First-principles data

the second transition state in the aqueous cleavage of the In-O bond of In(OH)2(H2O)-OSn(OH)3 (a cluster model of an oxide of In, Ga, Zn or Sn, such as IGZO or ITO) by H2O2 (keeping its O-O bond), 3 further explicit waters, etchant at 1 mol/L, a path on which the metal first binds the new group; at this point: 2 H transfers by ωB97M-V/SMD//B3LYP-D4 -> WBI of the In–O bond to the leaving group 0.35, IAO charge on the central In atom 1.58 e, intrinsic atomic orbital (IAO) charge of the departing oxygen -0.87 e
first intermediate in the cleavage of the In–O bond of the In2O3 cluster model In(OH)2(H2O)-OIn(OH)2(H2O) by HF2⁻ in water, 3 further explicit waters, etchant at 1 mol/L, a path on which the metal first binds the new group; at this point: with the bond whole and a new group other than water on the metal by ωB97M-V/SMD//B3LYP-D4 -> WBI of the In–O bond to the leaving group 0.37, IAO charge on the central In atom 1.60 e, intrinsic atomic orbital (IAO) charge of the departing oxygen -0.91 e, Wiberg bond index of the newly formed In–F bond 0.37
first intermediate in the aqueous cleavage of the In-O bond of [In(OH)3-OSi(OH)3]⁻ (a cluster model of a silicate of In) by HF with H3O⁺, 3 further explicit waters, etchant at 1 mol/L, its parts already together, a path on which the metal first binds the new group; at this point: with the bond whole and a new group other than water on the metal by ωB97M-V/SMD//B3LYP-D4 -> WBI of the In–O bond to the leaving group 0.41, IAO charge on the central In atom 1.60 e, intrinsic atomic orbital (IAO) charge of the departing oxygen -1.06 e, Wiberg bond index of the newly formed In–F bond 0.44
second transition state in the aqueous cleavage of the In-O bond of In(OH)2(H2O)-OZn(OH)(H2O)2 (a cluster model of an oxide of In, Ga, Zn or Sn, such as IGZO or ITO) by oxalic acid, 3 further explicit waters, etchant at 1 mol/L, a path on which the metal first binds the new group; at this point: In-O forms by ωB97M-V/SMD//B3LYP-D4 -> WBI of the In–O bond to the leaving group 0.40, IAO charge on the central In atom 1.57 e, intrinsic atomic orbital (IAO) charge of the departing oxygen -0.99 e, forming-bond In–O Wiberg index 0.05
second transition state in the aqueous cleavage of the In-O bond of In(OH)2(H2O)-OZn(OH)(H2O)2 (a cluster model of an oxide of In, Ga, Zn or Sn, such as IGZO or ITO) by HF with H3O⁺, 3 further explicit waters, etchant at 1 mol/L, its parts already together, a path on which the metal first binds the new group; at this point: 2 H transfers by ωB97M-V/SMD//B3LYP-D4 -> WBI of the In–O bond to the leaving group 0.23, IAO charge on the central In atom 1.62 e, intrinsic atomic orbital (IAO) charge of the departing oxygen -0.82 e
INT2 for In–O cleavage by H2SO4 in the In2O3 cluster model In(OH)2(H2O)-OIn(OH)2(H2O) in aqueous solution, 3 further explicit waters, etchant at 1 mol/L, its parts already together, a path on which the metal first binds the new group; at this point: with the bond whole and a new group other than water on the metal by ωB97M-V/SMD//B3LYP-D4 -> WBI of the In–O bond to the leaving group 0.19, IAO charge on the central In atom 1.56 e, intrinsic atomic orbital (IAO) charge of the departing oxygen -0.72 e
third intermediate in the aqueous cleavage of the In-O bond of In(OH)2(H2O)-OZn(OH)(H2O)2 (a cluster model of an oxide of In, Ga, Zn or Sn, such as IGZO or ITO) by H2O2 (keeping its O-O bond), 3 further explicit waters, etchant at 1 mol/L, a path on which the metal first binds the new group; at this point: with the bond whole and a new group other than water on the metal by ωB97M-V/SMD//B3LYP-D4 -> WBI of the In–O bond to the leaving group 0.20, IAO charge on the central In atom 1.57 e, intrinsic atomic orbital (IAO) charge of the departing oxygen -0.80 e
first transition state in the aqueous cleavage of the In-O bond of In(OH)2(H2O)-OGa(OH)2(H2O) (a cluster model of an oxide of In, Ga, Zn or Sn, such as IGZO or ITO) by H3PO4, 3 further explicit waters, etchant at 1 mol/L, a path on which the metal first binds the new group; at this point: In-O forms by ωB97M-V/SMD//B3LYP-D4 -> WBI of the In–O bond to the leaving group 0.36, IAO charge on the central In atom 1.62 e, intrinsic atomic orbital (IAO) charge of the departing oxygen -0.85 e, forming-bond In–O Wiberg index 0.07
the third transition state in the aqueous cleavage of the In-O bond of In(OH)2(H2O)-OIn(OH)2(H2O) (a cluster model of In2O3) by HO2⁻ (keeping its O-O bond), 3 further explicit waters, etchant at 1 mol/L, a path on which the metal first binds the new group; at this point: In-O breaks by ωB97M-V/SMD//B3LYP-D4 -> WBI of the In–O bond to the leaving group 0.07, IAO charge on the central In atom 1.58 e, intrinsic atomic orbital (IAO) charge of the departing oxygen -0.92 e
transition state in the aqueous cleavage of the In-O bond of In(OH)2(H2O)-OIn(OH)2(H2O) (a cluster model of In2O3) by water, 3 further explicit waters, in pure water, hydrolysis; at this point: In-O breaks by ωB97M-V/SMD//B3LYP-D4 -> WBI of the In–O bond to the leaving group 0.08, IAO charge on the central In atom 1.60 e, intrinsic atomic orbital (IAO) charge of the departing oxygen -0.92 e
first transition state in the aqueous cleavage of the In-O bond of In(OH)2(H2O)-OIn(OH)2(H2O) (a cluster model of In2O3) by acetic acid, 3 further explicit waters, etchant at 1 mol/L, a path on which the metal first binds the new group; at this point: In-O forms by ωB97M-V/SMD//B3LYP-D4 -> WBI of the In–O bond to the leaving group 0.38, IAO charge on the central In atom 1.59 e, intrinsic atomic orbital (IAO) charge of the departing oxygen -0.88 e, forming-bond In–O Wiberg index 0.11
the second transition state in the aqueous cleavage of the In-O bond of In(OH)2(H2O)-OSi(OH)3 (a cluster model of a silicate of In) by HF, 3 further explicit waters, etchant at 1 mol/L, a path on which the metal first binds the new group; at this point: 2 H transfers by ωB97M-V/SMD//B3LYP-D4 -> WBI of the In–O bond to the leaving group 0.27, IAO charge on the central In atom 1.62 e, intrinsic atomic orbital (IAO) charge of the departing oxygen -0.92 e